| compound | symmetry | case | theory | remark | E_vac − E_VBM [eV] |
|---|---|---|---|---|---|
| CdI2-type hafnium diselenide | - | isolated sheet, 2 layers | PBE0@PBE | - | 6.26 |
| La4Y2O9 | C2/m | (001) surface, 8.8 Å film | LDA | - | 5.28 |
| AlSc2N3 | No. 71 | (0 0 1) surface, 9.2 Å film | revPBE | - | 2.78 |
| BiSbSeTe2 | - | V_Se^{0} (next to 1 Bi and 2 Sb) in a sheet, 20-atom cell | SCAN | doubtful | 5.05 |
| Sr2TiSnO6 | No. 127 | (1 0 0) surface, 5.7 Å film | optB88-vdW | - | 5.42 |
| Cd4HgS5 | No. 160 | (11-20) surface, 6.2 Å film | PBEsol | - | 5.78 |
| LiGdSe2 | No. 166 | (11-20) surface, 6.1 Å film | PBEsol | - | 4.20 |
| scandium(III) telluride (Sc2Te3) | - | isolated sheet | PBE | - | 5.32 |